formula; system; method; remark; binding energy offset of the nickel 2p3/2 photoemission peak from the substrate's own peak [eV]
bare (010) surface of NiSi (space group Pnma, b < a and b < c); "surface Ni atom (bonded to 4 Si, and to I of the adsorbate; level with the adsorbate-free surface's top heavy atom; one of 4 alike) beside reacted SiI4 (split into I2Si (on Ni and Si) and 2 × I (on Ni and Si)), surface coverage 0.89 nm⁻²"; PBEsol ΔSCF on r²SCAN+rVV10 geometries; "its lab check passed, but had no case like this; the thin slab distorts; the surface is metastable, as it has a lower form; other products may be lower"; -0.84